Relaxed structures from a DFT study of Sn on Ga's site at the threading edge (a-type) dislocation in GaN (P63mc)

They can include metastable forms and reference structures, such as a clean host or a free molecule. Learned potentials proposed many of the starting structures, and made any amorphous part.

The defect in the dipole's cell (Ga339N340Sn, charge +1), relaxed in r2SCAN:
680
Lattice="27.1075 0 -0.0001 1.6682 27.6389 -0.0003 0 0 10.3674" pbc="T T T"
Ga 19.481 0.199 0.001
Ga 22.842 0.238 0
Ga 16.117 0.288 0.001
Ga 26.243 0.386 0
Ga 12.716 0.482 0.001
Ga 2.544 0.557 0
Ga 5.944 0.696 0
Ga 9.315 0.668 0.001
Ga 7.635 3.458 0
Ga 21.152 13.879 0.001
Ga 24.195 13.981 0
Ga 22.655 16.612 0.044
Ga 23.887 19.764 0.041
Ga 26.882 19.947 -0.001
Ga 15.433 19.963 0.001
Ga 12.338 20.104 0
Ga 9.194 20.175 -0.001
Ga 21.111 22.347 0.043
Ga 24.734 22.547 0.005
Ga 17.559 22.57 0.008
Ga 14.189 22.766 0
Ga 10.892 22.88 -0.001
Ga 19.432 25.142 0.007
Ga 22.848 25.119 0.006
Ga 16.007 25.347 0.003
Ga 26.286 25.292 0.002
Ga 2.581 25.463 0
Ga 12.622 25.534 0.001
Ga 5.949 25.591 -0.001
Ga 9.282 25.62 0
Ga 21.132 19.217 0.193
N 18.024 8.423 1.946
N 21.158 8.377 1.945
N 24.297 8.428 1.945
N 14.928 8.561 1.945
N 27.404 8.572 1.943
N 3.317 8.8 1.934
N 11.911 8.777 1.938
N 6.133 9.198 1.885
N 9.094 9.175 1.889
N 19.624 11.169 1.937
N 22.693 11.169 1.937
N 16.584 11.304 1.938
N 25.739 11.301 1.937
N 1.624 11.538 1.936
N 13.595 11.529 1.938
N 4.559 11.832 1.92
N 10.665 11.818 1.922
N 7.617 11.944 1.916
N 21.156 13.91 1.927
N 18.142 14.028 1.93
N 24.177 14.014 1.93
N 15.174 14.286 1.937
N 27.146 14.283 1.936
N 3.018 14.527 1.932
N 12.2 14.523 1.934
N 6.07 14.662 1.93
N 9.156 14.66 1.931
N 19.671 16.708 1.91
N 22.642 16.684 1.946
N 16.75 17.036 1.937
N 25.564 17.021 1.935
N 1.453 17.246 1.938
N 13.758 17.254 1.939
N 4.512 17.387 1.938
N 7.612 17.435 1.939
N 10.708 17.391 1.939
N 18.415 19.774 1.924
N 15.418 19.977 1.94
N 26.892 19.953 1.937
N 2.883 20.09 1.942
N 12.332 20.108 1.945
N 6.031 20.168 1.945
N 9.192 20.175 1.946
N 19.482 0.171 1.967
N 22.838 0.205 1.966
N 16.124 0.256 1.968
N 26.237 0.346 1.963
N 12.723 0.448 1.968
N 2.539 0.52 1.964
N 9.317 0.644 1.971
N 5.943 0.671 1.97
N 17.84 2.917 1.962
N 21.154 2.889 1.96
N 24.486 2.948 1.96
N 14.498 3.032 1.964
N 0.753 3.085 1.961
N 11.097 3.233 1.969
N 4.171 3.273 1.967
N 7.636 3.446 1.982
N 19.528 5.623 1.955
N 22.788 5.63 1.955
N 16.263 5.695 1.958
N 26.07 5.716 1.956
N 12.962 5.848 1.963
N 2.289 5.878 1.96
N 9.559 6.121 1.974
N 5.705 6.152 1.972
N 21.159 19.477 1.984
N 23.897 19.759 1.957
N 21.137 22.318 2
N 17.567 22.537 1.972
N 24.724 22.508 1.966
N 14.189 22.746 1.96
N 28.119 22.701 1.956
N 4.33 22.835 1.955
N 7.614 22.893 1.956
N 10.89 22.864 1.957
N 19.441 25.11 1.976
N 22.845 25.087 1.975
N 16.016 25.312 1.968
N 26.279 25.251 1.965
N 2.576 25.428 1.961
N 12.626 25.507 1.965
N 5.945 25.565 1.962
N 9.283 25.597 1.964
Ga 19.49 2.024 2.591
Ga 16.147 2.109 2.592
Ga 22.829 2.055 2.591
Ga 26.202 2.186 2.592
Ga 12.76 2.296 2.595
Ga 2.499 2.361 2.594
Ga 5.929 2.532 2.598
Ga 9.336 2.506 2.598
Ga 21.158 4.731 2.59
Ga 17.877 4.76 2.59
Ga 24.448 4.788 2.59
Ga 0.665 4.92 2.59
Ga 14.576 4.875 2.591
Ga 4.059 5.112 2.595
Ga 11.203 5.075 2.596
Ga 7.646 5.313 2.635
Ga 16.427 7.533 2.592
Ga 19.575 7.461 2.591
Ga 22.743 7.467 2.591
Ga 25.901 7.55 2.591
Ga 1.903 7.698 2.591
Ga 13.329 7.675 2.593
Ga 4.912 7.912 2.591
Ga 10.317 7.888 2.593
Ga 21.157 10.205 2.59
Ga 18.063 10.254 2.591
Ga 24.255 10.258 2.59
Ga 15.016 10.4 2.59
Ga 27.312 10.408 2.589
Ga 3.197 10.638 2.585
Ga 12.027 10.62 2.587
Ga 6.113 10.985 2.584
Ga 9.112 10.969 2.586
Ga 19.615 12.984 2.587
Ga 22.694 12.983 2.588
Ga 16.583 13.133 2.587
Ga 25.74 13.127 2.586
Ga 1.609 13.378 2.585
Ga 13.609 13.372 2.586
Ga 4.58 13.642 2.587
Ga 10.642 13.631 2.588
Ga 7.614 13.742 2.587
Ga 21.139 15.704 2.585
Ga 18.117 15.843 2.582
Ga 24.205 15.821 2.588
Ga 15.179 16.129 2.585
Ga 27.141 16.123 2.586
Ga 3.025 16.352 2.587
Ga 12.193 16.35 2.588
Ga 6.075 16.479 2.588
Ga 9.149 16.478 2.589
Ga 19.682 18.506 2.574
Ga 22.618 18.491 2.583
Ga 16.839 18.883 2.585
Ga 25.476 18.86 2.589
Ga 1.38 19.081 2.585
Ga 13.831 19.09 2.589
Ga 4.479 19.215 2.587
Ga 10.743 19.22 2.589
Ga 7.614 19.263 2.588
Ga 19.21 21.493 2.581
Ga 23.065 21.484 2.577
Ga 15.798 21.783 2.582
Ga 26.499 21.757 2.578
Ga 2.714 21.915 2.584
Ga 12.5 21.935 2.586
Ga 5.988 21.998 2.586
Ga 9.242 22.006 2.587
Ga 21.138 24.193 2.589
Ga 24.608 24.346 2.585
Ga 17.676 24.377 2.589
Ga 28.028 24.531 2.587
Ga 14.272 24.582 2.59
Ga 4.292 24.67 2.588
Ga 7.619 24.731 2.59
Ga 10.932 24.702 2.59
Ga 19.457 26.977 2.591
Ga 22.832 26.954 2.591
Ga 26.237 27.094 2.59
Ga 16.052 27.16 2.592
Ga 2.54 27.264 2.591
Ga 5.936 27.41 2.592
Ga 9.292 27.446 2.593
Ga 12.651 27.355 2.593
Ga 7.607 8.458 2.716
N 21.159 4.747 4.547
N 17.881 4.775 4.549
N 24.445 4.807 4.547
N 0.658 4.943 4.548
N 16.435 7.529 4.537
N 19.578 7.463 4.538
N 22.741 7.471 4.537
N 25.892 7.551 4.535
N 1.882 7.689 4.53
N 13.348 7.662 4.533
N 4.874 7.886 4.52
N 10.351 7.86 4.523
N 7.604 8.16 4.508
N 18.059 10.244 4.531
N 21.157 10.201 4.531
N 24.259 10.251 4.531
N 15.01 10.382 4.531
N 27.319 10.392 4.529
N 3.204 10.621 4.525
N 12.018 10.599 4.528
N 6.127 10.944 4.502
N 9.096 10.924 4.505
N 19.608 12.972 4.523
N 22.7 12.974 4.524
N 16.567 13.113 4.526
N 25.754 13.109 4.524
N 13.594 13.35 4.529
N 1.622 13.359 4.528
N 4.593 13.62 4.519
N 10.627 13.607 4.521
N 7.612 13.721 4.516
N 21.139 15.684 4.511
N 18.101 15.817 4.516
N 24.219 15.8 4.517
N 15.17 16.107 4.529
N 27.144 16.105 4.53
N 3.031 16.336 4.528
N 12.183 16.332 4.53
N 6.077 16.467 4.527
N 9.145 16.465 4.528
N 22.642 18.443 4.509
N 19.65 18.453 4.484
N 25.462 18.843 4.53
N 16.846 18.859 4.526
N 1.373 19.068 4.533
N 13.836 19.075 4.536
N 4.477 19.209 4.535
N 10.744 19.212 4.537
N 7.613 19.259 4.537
N 2.706 21.925 4.547
N 12.508 21.942 4.55
N 5.986 22.008 4.546
N 9.245 22.015 4.547
N 19.491 2.044 4.555
N 16.146 2.131 4.557
N 22.83 2.079 4.553
N 26.202 2.217 4.552
N 12.758 2.325 4.56
N 2.499 2.394 4.557
N 9.332 2.529 4.569
N 5.93 2.556 4.568
N 14.583 4.892 4.551
N 4.053 5.138 4.558
N 11.207 5.099 4.561
N 7.641 5.325 4.593
N 19.222 21.506 4.571
N 23.072 21.496 4.563
N 15.811 21.789 4.555
N 26.488 21.766 4.552
N 21.139 24.198 4.572
N 17.677 24.403 4.561
N 24.607 24.376 4.556
N 14.274 24.605 4.556
N 28.025 24.559 4.552
N 4.291 24.693 4.552
N 10.933 24.722 4.554
N 7.62 24.75 4.552
N 19.456 26.996 4.562
N 22.832 26.973 4.561
N 26.239 27.127 4.555
N 16.05 27.189 4.559
N 2.541 27.298 4.554
N 5.938 27.437 4.558
N 12.648 27.382 4.56
N 9.292 27.469 4.559
Ga 22.651 16.626 5.14
Ga 23.88 19.758 5.141
Ga 19.481 0.199 5.184
Ga 22.842 0.238 5.183
Ga 16.118 0.288 5.184
Ga 26.243 0.386 5.183
Ga 12.717 0.482 5.185
Ga 2.544 0.557 5.183
Ga 5.944 0.696 5.184
Ga 9.315 0.668 5.184
Ga 17.838 2.939 5.182
Ga 21.155 2.911 5.181
Ga 24.488 2.975 5.18
Ga 0.754 3.118 5.18
Ga 14.496 3.059 5.181
Ga 4.173 3.309 5.181
Ga 11.094 3.265 5.182
Ga 7.635 3.458 5.183
Ga 19.529 5.631 5.179
Ga 22.788 5.64 5.178
Ga 16.267 5.703 5.178
Ga 26.067 5.727 5.176
Ga 2.284 5.89 5.171
Ga 12.967 5.856 5.173
Ga 9.557 6.144 5.17
Ga 5.709 6.181 5.168
Ga 18.022 8.412 5.181
Ga 21.158 8.37 5.18
Ga 24.298 8.419 5.18
Ga 14.93 8.544 5.182
Ga 27.402 8.556 5.179
Ga 3.31 8.777 5.178
Ga 11.918 8.752 5.18
Ga 6.163 9.141 5.156
Ga 9.06 9.116 5.159
Ga 19.616 11.148 5.18
Ga 22.697 11.148 5.18
Ga 16.57 11.281 5.181
Ga 25.753 11.278 5.179
Ga 1.637 11.513 5.177
Ga 13.582 11.503 5.178
Ga 4.58 11.803 5.173
Ga 10.643 11.787 5.174
Ga 7.616 11.918 5.172
Ga 21.151 13.876 5.179
Ga 18.121 13.998 5.179
Ga 24.196 13.98 5.179
Ga 15.152 14.259 5.177
Ga 27.167 14.256 5.176
Ga 3.039 14.503 5.178
Ga 12.18 14.498 5.179
Ga 6.078 14.645 5.178
Ga 9.148 14.643 5.178
Ga 19.649 16.66 5.184
Ga 16.731 17.012 5.175
Ga 25.578 16.999 5.179
Ga 1.467 17.228 5.179
Ga 13.745 17.234 5.181
Ga 4.52 17.376 5.181
Ga 7.612 17.427 5.181
Ga 10.701 17.378 5.182
Ga 21.135 19.228 5.231
Ga 18.426 19.75 5.186
Ga 26.887 19.948 5.177
Ga 15.427 19.964 5.183
Ga 2.882 20.09 5.18
Ga 12.335 20.104 5.183
Ga 6.032 20.17 5.181
Ga 9.193 20.176 5.182
Ga 21.126 22.346 5.23
Ga 24.733 22.549 5.181
Ga 17.561 22.568 5.188
Ga 28.121 22.729 5.18
Ga 14.189 22.767 5.183
Ga 4.332 22.856 5.181
Ga 7.616 22.91 5.182
Ga 10.892 22.88 5.182
Ga 19.433 25.141 5.189
Ga 22.849 25.12 5.188
Ga 16.008 25.346 5.186
Ga 26.286 25.293 5.183
Ga 2.581 25.464 5.183
Ga 12.622 25.534 5.184
Ga 5.949 25.592 5.183
Ga 9.282 25.62 5.184
N 21.088 19.511 7.044
N 22.839 0.207 7.149
N 26.239 0.349 7.146
N 2.54 0.521 7.148
N 17.839 2.917 7.145
N 21.154 2.889 7.144
N 24.486 2.948 7.144
N 14.498 3.032 7.148
N 0.754 3.086 7.145
N 19.527 5.622 7.139
N 22.788 5.629 7.138
N 16.263 5.694 7.141
N 26.07 5.715 7.14
N 12.962 5.848 7.146
N 2.289 5.878 7.144
N 18.023 8.421 7.129
N 21.158 8.375 7.129
N 24.298 8.425 7.128
N 14.928 8.561 7.129
N 27.405 8.571 7.127
N 3.317 8.801 7.118
N 11.911 8.777 7.121
N 6.133 9.198 7.069
N 9.094 9.175 7.073
N 19.622 11.162 7.12
N 22.693 11.161 7.12
N 16.584 11.304 7.122
N 25.741 11.295 7.12
N 1.623 11.539 7.12
N 13.595 11.529 7.121
N 4.559 11.833 7.104
N 10.665 11.818 7.106
N 7.616 11.944 7.1
N 21.151 13.888 7.109
N 18.143 14.028 7.114
N 24.182 13.993 7.113
N 15.174 14.286 7.121
N 27.143 14.285 7.12
N 3.017 14.528 7.116
N 12.2 14.522 7.118
N 6.069 14.662 7.114
N 9.156 14.66 7.115
N 22.642 16.587 7.072
N 19.677 16.71 7.106
N 16.75 17.037 7.117
N 25.549 17.029 7.126
N 1.45 17.249 7.121
N 13.757 17.255 7.123
N 4.511 17.387 7.122
N 7.611 17.435 7.123
N 10.708 17.391 7.123
N 18.39 19.785 7.117
N 23.958 19.831 7.092
N 15.409 19.979 7.123
N 26.916 19.967 7.117
N 2.89 20.093 7.125
N 12.329 20.109 7.128
N 6.033 20.169 7.128
N 9.192 20.175 7.129
N 24.74 22.533 7.147
N 14.187 22.748 7.143
N 28.124 22.707 7.139
N 4.332 22.837 7.138
N 7.615 22.894 7.139
N 10.89 22.865 7.141
N 26.285 25.259 7.147
N 2.578 25.43 7.144
N 12.626 25.508 7.149
N 5.946 25.565 7.146
N 9.283 25.597 7.148
N 19.482 0.172 7.151
N 16.124 0.257 7.152
N 12.723 0.449 7.151
N 9.317 0.644 7.155
N 5.944 0.671 7.154
N 11.097 3.233 7.153
N 4.172 3.274 7.151
N 7.636 3.446 7.166
N 9.559 6.121 7.158
N 5.705 6.153 7.155
N 21.156 22.328 7.189
N 17.564 22.543 7.152
N 19.442 25.111 7.16
N 22.849 25.092 7.159
N 16.015 25.313 7.152
Ga 19.65 18.518 7.743
Ga 19.49 2.025 7.775
Ga 16.147 2.109 7.776
Ga 22.829 2.056 7.774
Ga 26.203 2.188 7.775
Ga 12.759 2.296 7.778
Ga 2.5 2.361 7.778
Ga 5.929 2.532 7.782
Ga 9.335 2.506 7.782
Ga 21.158 4.731 7.774
Ga 17.877 4.76 7.774
Ga 24.448 4.788 7.773
Ga 0.666 4.92 7.774
Ga 14.576 4.874 7.775
Ga 4.06 5.112 7.778
Ga 11.203 5.075 7.78
Ga 7.646 5.313 7.818
Ga 16.426 7.532 7.776
Ga 19.575 7.459 7.775
Ga 22.743 7.466 7.774
Ga 25.901 7.549 7.775
Ga 1.904 7.698 7.775
Ga 13.328 7.675 7.777
Ga 4.912 7.912 7.774
Ga 10.317 7.888 7.777
Ga 21.157 10.201 7.774
Ga 18.061 10.25 7.775
Ga 24.256 10.254 7.774
Ga 15.016 10.4 7.774
Ga 27.315 10.405 7.773
Ga 3.197 10.639 7.769
Ga 12.027 10.62 7.771
Ga 6.113 10.985 7.768
Ga 9.112 10.969 7.769
Ga 19.608 12.972 7.772
Ga 22.694 12.971 7.773
Ga 16.582 13.133 7.771
Ga 25.747 13.115 7.771
Ga 1.609 13.38 7.768
Ga 13.609 13.372 7.769
Ga 4.58 13.642 7.771
Ga 10.642 13.631 7.771
Ga 7.613 13.742 7.77
Ga 21.12 15.664 7.777
Ga 18.112 15.842 7.766
Ga 24.223 15.782 7.776
Ga 15.178 16.128 7.769
Ga 27.141 16.124 7.769
Ga 3.024 16.352 7.771
Ga 12.192 16.35 7.772
Ga 6.074 16.479 7.772
Ga 9.149 16.478 7.772
Sn 22.616 18.489 7.765
Ga 16.821 18.881 7.772
Ga 25.525 18.876 7.773
Ga 1.396 19.083 7.771
Ga 13.825 19.091 7.773
Ga 4.484 19.216 7.771
Ga 10.741 19.22 7.773
Ga 7.614 19.263 7.772
Ga 19.193 21.506 7.767
Ga 23.093 21.567 7.766
Ga 15.794 21.784 7.766
Ga 26.511 21.769 7.765
Ga 2.718 21.917 7.767
Ga 12.499 21.935 7.77
Ga 5.989 21.999 7.77
Ga 9.242 22.006 7.771
Ga 21.14 24.203 7.774
Ga 17.674 24.382 7.774
Ga 24.617 24.367 7.772
Ga 28.032 24.536 7.772
Ga 14.272 24.583 7.774
Ga 4.293 24.671 7.772
Ga 7.62 24.732 7.773
Ga 10.932 24.703 7.774
Ga 19.456 26.979 7.775
Ga 22.832 26.958 7.775
Ga 26.241 27.1 7.774
Ga 16.052 27.161 7.776
Ga 2.541 27.266 7.775
Ga 5.937 27.41 7.775
Ga 9.292 27.446 7.776
Ga 12.651 27.356 7.776
Ga 7.607 8.458 7.899
N 19.491 2.044 9.739
N 16.146 2.132 9.74
N 22.83 2.079 9.737
N 26.202 2.217 9.736
N 12.758 2.325 9.744
N 2.499 2.394 9.741
N 21.159 4.747 9.731
N 17.881 4.775 9.732
N 24.445 4.807 9.731
N 0.658 4.943 9.732
N 14.583 4.892 9.735
N 4.053 5.138 9.742
N 11.207 5.099 9.744
N 16.436 7.53 9.721
N 19.578 7.464 9.722
N 22.741 7.472 9.721
N 25.892 7.551 9.719
N 1.882 7.689 9.713
N 13.348 7.662 9.717
N 4.874 7.886 9.703
N 10.351 7.861 9.707
N 7.604 8.161 9.692
N 18.06 10.245 9.715
N 21.158 10.202 9.715
N 24.259 10.252 9.715
N 15.011 10.383 9.715
N 27.318 10.393 9.713
N 3.204 10.621 9.709
N 12.018 10.599 9.712
N 6.127 10.944 9.685
N 9.096 10.925 9.688
N 19.61 12.975 9.708
N 22.699 12.975 9.709
N 16.57 13.116 9.709
N 25.753 13.111 9.709
N 1.621 13.36 9.711
N 13.595 13.35 9.713
N 4.593 13.62 9.703
N 10.627 13.607 9.705
N 7.612 13.722 9.7
N 21.154 15.692 9.7
N 18.107 15.823 9.697
N 24.207 15.808 9.703
N 15.173 16.107 9.712
N 27.142 16.106 9.711
N 3.03 16.336 9.711
N 12.185 16.332 9.713
N 6.077 16.467 9.711
N 9.145 16.465 9.712
N 19.698 18.478 9.661
N 25.445 18.849 9.709
N 16.857 18.857 9.712
N 1.368 19.067 9.718
N 13.841 19.075 9.72
N 4.475 19.209 9.72
N 10.746 19.212 9.721
N 7.613 19.259 9.721
N 23.08 21.487 9.747
N 15.811 21.789 9.738
N 26.49 21.766 9.735
N 2.706 21.925 9.731
N 12.508 21.941 9.733
N 5.986 22.008 9.73
N 9.245 22.014 9.731
N 17.676 24.405 9.745
N 24.607 24.375 9.741
N 14.274 24.605 9.74
N 28.025 24.559 9.736
N 4.291 24.693 9.736
N 10.933 24.721 9.737
N 7.62 24.75 9.736
N 19.456 26.997 9.746
N 22.832 26.973 9.745
N 26.239 27.126 9.739
N 16.049 27.19 9.743
N 2.541 27.298 9.738
N 5.938 27.437 9.741
N 12.648 27.382 9.744
N 9.291 27.469 9.743
N 9.332 2.529 9.752
N 5.93 2.556 9.752
N 7.641 5.325 9.777
N 22.635 18.443 9.785
N 19.214 21.518 9.751
N 21.138 24.2 9.756
Ga 6.163 9.141 10.34
Ga 9.06 9.116 10.343
Ga 17.838 2.939 10.366
Ga 21.155 2.911 10.365
Ga 24.488 2.975 10.364
Ga 0.754 3.118 10.364
Ga 14.496 3.059 10.365
Ga 4.173 3.309 10.364
Ga 11.094 3.266 10.366
Ga 19.529 5.632 10.363
Ga 22.788 5.641 10.362
Ga 16.267 5.703 10.362
Ga 26.067 5.727 10.36
Ga 2.284 5.89 10.355
Ga 12.967 5.857 10.357
Ga 9.556 6.144 10.354
Ga 5.708 6.181 10.352
Ga 18.023 8.413 10.365
Ga 21.158 8.371 10.364
Ga 24.298 8.419 10.364
Ga 14.93 8.545 10.365
Ga 27.402 8.557 10.364
Ga 3.31 8.777 10.362
Ga 11.918 8.752 10.364
Ga 22.697 11.149 10.366
Ga 19.617 11.15 10.366
Ga 16.571 11.283 10.365
Ga 25.752 11.279 10.365
Ga 1.637 11.513 10.361
Ga 13.582 11.503 10.362
Ga 4.58 11.803 10.357
Ga 10.643 11.787 10.358
Ga 7.616 11.918 10.355
Ga 18.123 14.003 10.364
Ga 15.153 14.259 10.362
Ga 27.167 14.257 10.361
Ga 3.038 14.504 10.362
Ga 12.18 14.498 10.363
Ga 6.078 14.645 10.361
Ga 9.148 14.643 10.362
Ga 19.654 16.671 10.36
Ga 16.734 17.011 10.364
Ga 25.578 17.001 10.364
Ga 1.466 17.227 10.365
Ga 13.746 17.233 10.366
Ga 4.519 17.375 10.365
Ga 7.612 17.426 10.365
Ga 10.701 17.378 10.366
Ga 18.437 19.753 10.362
Ga 2.879 20.09 10.366
Ga 6.032 20.17 10.366
Ga 28.121 22.729 10.366
Ga 4.332 22.855 10.365
Ga 7.616 22.91 10.366
